MACE-MPA-0 (machine-learned potential) predicts that Y₂Ag₂Te (#187) has a wavenumber of the lowest-lying optical phonon at the Brillouin zone centre (negative if imaginary) of 60.13 1/cm.
r2SCAN predicts that PtAu₄ (#87) (under biaxial strain of +1.5% in the (100) plane, other dimensions fixed) has a wavenumber of the lowest-lying optical phonon at the Brillouin zone centre (negative if imaginary) of 65.80 1/cm.
r2SCAN predicts that Nb₄AsP₃ (#25) (under biaxial strain of -4.5% in the (001) plane, other dimensions fixed) has a wavenumber of the lowest-lying optical phonon at the Brillouin zone centre (negative if imaginary) of 83.95 1/cm.
PBEsol gives stannite BeCu₂SnSe₄ a wavenumber of the lowest-lying optical phonon at the Brillouin zone centre (negative if imaginary) of 62.41 1/cm.
PBEsol predicts that Mg₂SSe (#122) has a wavenumber of the lowest-lying optical phonon at the Brillouin zone centre (negative if imaginary) of 85.98 1/cm, a mean κ_lat (T = 300 K) of 10.67 W/(m·K), a lattice thermal conductivity κ⊥ (normal to c) at room temperature of 10.73 W/(m·K), a lattice thermal conductivity κL along c at room temperature of 10.53 W/(m·K) and an average κL at room temperature (isotopically pure) of 11.10 W/(m·K).
PET-OMat-S (machine-learned potential) gives Pt₈Ag (#139) a wavenumber of the lowest-lying optical phonon at the Brillouin zone centre (negative if imaginary) of 87.86 1/cm.
PBEsol gives La₄Cu₃Zn (#123) (at 8 GPa) a wavenumber of the lowest-lying optical phonon at the Brillouin zone centre (negative if imaginary) of 45.83 1/cm.
MACE-MPA-0 (machine-learned potential) predicts that Na₃BiS₄ (#217) has a wavenumber of the lowest-lying optical phonon at the Brillouin zone centre (negative if imaginary) of 52.32 1/cm.
PBEsol predicts that PtAlSn (#216) has a wavenumber of the lowest-lying optical phonon at the Brillouin zone centre (negative if imaginary) of 165.5 1/cm.
PBEsol predicts that CdIn₂Te₂Se₂ (#5) has a wavenumber of the lowest-lying optical phonon at the Brillouin zone centre (negative if imaginary) of 47.00 1/cm.
PET-OMAD-S (machine-learned potential) predicts that K₂MgGeTe₄ (#121) has a wavenumber of the lowest-lying optical phonon at the Brillouin zone centre (negative if imaginary) of 47.53 1/cm.
r2SCAN+D3(BJ) predicts that TiZr₄S₃Se₇ (#156) has a wavenumber of the lowest-lying optical phonon at the Brillouin zone centre (negative if imaginary) of 15.28 1/cm.
PET-OMAD-S (machine-learned potential) gives Sc6AlN7 (Immm) (-0.8% biaxial strain in the (001) plane) a wavenumber of the lowest-lying optical phonon at the Brillouin zone centre (negative if imaginary) of 126.2 1/cm.
HISS+SOC predicts that L12 TaRh₃ (#221) (+2.4% uniaxial strain parallel to [001]) has a wavenumber of the lowest-lying optical phonon at the Brillouin zone centre (negative if imaginary) of 118.4 1/cm.
PBEsol gives Co₂NiAl (#123) (-3% uniaxial strain parallel to [110]) a wavenumber of the lowest-lying optical phonon at the Brillouin zone centre (negative if imaginary) of 189.8 1/cm.
rVV10 predicts that SnF₄ (#217) has a wavenumber of the lowest-lying optical phonon at the Brillouin zone centre (negative if imaginary) of -45.55 1/cm.
PBEsol gives CsRbH₄N₂ (#6) a wavenumber of the lowest-lying optical phonon at the Brillouin zone centre (negative if imaginary) of 41.53 1/cm, a direction-averaged optical dielectric constant of 2.955 and a directionally averaged long-wavelength refractive index of 1.719.
HSE06 predicts that MgHfZnGa (#47) has a wavenumber of the lowest-lying optical phonon at the Brillouin zone centre (negative if imaginary) of 121.0 1/cm.
PBEsol gives Cs2PdH6 (Fm-3m) a wavenumber of the lowest-lying optical phonon at the Brillouin zone centre (negative if imaginary) of 57.80 1/cm, a direction-averaged optical dielectric constant of 2.902, a directionally averaged long-wavelength refractive index of 1.704 and a birefringence Δn (ne − no) of 0.000.
PBEsol gives Hg₃PtSn₈ (#221) (lattice fixed to that of Zn₃PtSn₈) a wavenumber of the lowest-lying optical phonon at the Brillouin zone centre (negative if imaginary) of 38.79 1/cm.
PBEsol gives Y₆In₂GaP₃ (#12) (biaxially strained by +1% in the (010) plane) a wavenumber of the lowest-lying optical phonon at the Brillouin zone centre (negative if imaginary) of 49.64 1/cm.
r2SCAN predicts that Ba₂SrCaTe₄ (#10) has a wavenumber of the lowest-lying optical phonon at the Brillouin zone centre (negative if imaginary) of 46.62 1/cm, a mean κ_lat (T = 300 K) of 3.842 W/(m·K) and an average κL at room temperature (isotopically pure) of 3.904 W/(m·K).
vdW-DF2 predicts that MoSi₂ (#63) has a wavenumber of the lowest-lying optical phonon at the Brillouin zone centre (negative if imaginary) of 122.2 1/cm.
PBEsol gives MoCr₇ (#139) a wavenumber of the lowest-lying optical phonon at the Brillouin zone centre (negative if imaginary) of 173.8 1/cm.